Simulation summary

BEEF-vdW gives Ti substituting for W in NbWMo2 (F-43m) (1 in 8) (remark: doubtful: it includes the strain energy of another functional's geometry) a substitution energy of -0.22 eV.
PET-OMat-S+D3(BJ) (machine-learned potential) predicts that a Sb_S center (site 2 of 5) in monoclinic Hf₂S₅Se₃Sn₂ (#6) (1 in 10) has a substitution energy of 3.11 eV.
MACE-MPA-0 (machine-learned potential) gives a Bi_V center in A15 PtV₃ (1 in 24) a substitution energy of 2.27 eV.
HSE06 predicts that a Fe_Pt center in A15 Mo₃Pt (1 in 8) has a substitution energy of 0.48 eV.
r2SCAN+rVV10 gives a S_O center (next to 1 Mg and 2 Ni) in monoclinic Mg₂Ni₃O₈ (#12) (1 in 16) (remark: doubtful) a substitution energy of 1.70 eV.
PET-MAD-S 1.6+D3(BJ) (machine-learned potential) gives a Cl_N center in anti-ReO3 tricopper nitride (1 in 8) a substitution energy of 0.25 eV.
r2SCAN gives a La_Ba center in cubic double perovskite Ba₂O₆ReZn (1 in 8) (remark: doubtful) a substitution energy of -1.04 eV.
BEEF-vdW gives S substituting for O (site 2 of 4) in IrBi3O7 (Cmcm) (1 in 28) a substitution energy of 1.92 eV.
PBEsol predicts that an Ir_Al center in cubic AlPd (#198) (1 in 16) has a substitution energy of 2.84 eV.
PET-OMat-S (machine-learned potential) predicts that a Lu_Gd center in cubic Laves phase GdNi₂ (1 in 8) has a substitution energy of -0.33 eV.
PBEsol gives an I_Se center (next to 3 Cu and 1 Ti) in tetragonal Cu₆GeSe₈Ti (#119) (1 in 16) a substitution energy of -0.47 eV.
AM05 predicts that Ca substituting for Pd (4-fold site) in Pd2Si (P31m) (1 in 18) (remark: doubtful: it includes the strain energy of another functional's geometry) has a substitution energy of 2.27 eV.
r2SCAN gives Tl substituting for Al in SrInAlGe2 (P3m1) (1 in 9) a substitution energy of 0.65 eV.
HSE06 predicts that an As_Ge center in trigonal CoGe₂In₃Sc₃ (#157) (1 in 6) has a substitution energy of -0.17 eV.
r2SCAN+SOC gives an As_S center (site 2 of 3) in triclinic Mg₂Pb₄S₃Se₃ (#1) (1 in 6) (remark: doubtful: it includes the strain energy of another functional's geometry) a substitution energy of 1.68 eV.
PET-OMAD-S (machine-learned potential) predicts that Sn substituting for As (6-fold site) in La2PtAs2 (P63/mmc) (1 in 12) has a substitution energy of 1.73 eV.
PBEsol predicts that a Nb_V center (site 3 of 3) in monoclinic pentavanadium octasulfide (#12) (1 in 10) has a substitution energy of -0.24 eV.
PET-OMat-S (machine-learned potential) gives an Al_Zn center in hexagonal CuNb₂Zn₃ (#194) (1 in 18) a substitution energy of -0.70 eV.
r2SCAN predicts that a Cl_O center in cubic BiCu₃O₄ (#223) (1 in 16) has a substitution energy of 1.70 eV.
LDA gives a Te_S center in rhombohedral BaMgO₈S₂ (#148) (1 in 8) (remark: doubtful: it includes the strain energy of another functional's geometry) a substitution energy of 4.38 eV.
MACE-MPA-0 (machine-learned potential) predicts that a Zr_Nb center (next to 4 Nb and 12 V) in trigonal MoNb₃V₈ (#156) (1 in 9) has a substitution energy of 0.38 eV.
rev-vdW-DF2 predicts that a Sn_In center (site 2 of 2) in monoclinic Al₃GaIn₂P₆ (#6) (1 in 4) (remark: doubtful: it includes the strain energy of another functional's geometry) has a substitution energy of 1.08 eV.
HSE06 gives an As_Sn center in orthorhombic ordered Sn₀.₂₅Ge₀.₃₇₅Si₀.₃₇₅ (#38) (1 in 8) (remark: doubtful: it includes the strain energy of another functional's geometry) a substitution energy of 0.46 eV.
SOGGA11 predicts that a Zr_Ta center in orthorhombic MoTa₂Ti (#71) (1 in 18) (remark: doubtful: it includes the strain energy of another functional's geometry) has a substitution energy of 0.37 eV.
PBEsol gives Sc substituting for Ta in Ba2LaTaO6 (R-3) (1 in 4) a substitution energy of 4.26 eV.
PBEsol gives a Pb_In center in tetragonal InNbTa (#107) (1 in 9) a substitution energy of 0.34 eV.
PET-OMAD-S (machine-learned potential) gives a Zr_Cu center (site 1 of 2) in kesterite-type copper zinc tin sulphide (1 in 8) a substitution energy of -0.23 eV.
PBEsol gives a Co_Fe center in L12 Fe₃Ge (1 in 24) a substitution energy of 0.04 eV.
r2SCAN gives I substituting for Te (site 1 of 2) in LaYCu2O2Te2 (P4mm) (1 in 8) a substitution energy of 0.58 eV.
TM gives an I_Se center (next to 3 Zr) in trigonal PtSe₂Te₂Zr (#156) (1 in 8) (remark: doubtful: it includes the strain energy of another functional's geometry) a substitution energy of 0.36 eV.
r2SCAN+SOC gives Al substituting for Sn (9-fold site) in La10Sn4O3 (I4/mmm) (1 in 8) (remark: doubtful: it includes the strain energy of another functional's geometry) a substitution energy of 1.45 eV.
HSE06 predicts that a Co_Fe center in tetragonal Fe₂Hf₂Zn (#127) (1 in 12) (remark: doubtful: it includes the strain energy of another functional's geometry) has a substitution energy of -0.66 eV.